Calculated properties

formula & case & method & remark & ¹¹⁵In quadrupolar coupling constant C_Q [MHz] & electric field gradient asymmetry parameter \\
\hline
amorphous InGaZnO4 & In atom (bonded to 6 O; to 5 O without the defect; 2.71 Å from the defect) at interstitial H (charge +1; as a hydroxyl; nearest metals Zn at 2.4 Å, Zn at 2.5 Å, Zn at 2.6 Å, In at 2.7 Å and Zn at 2.9 Å) & r2SCAN & such values missed their lab check, which had only other elements; a learned potential made the glass; includes a lasting rearrangement of the glass & 190 & 0.54 \\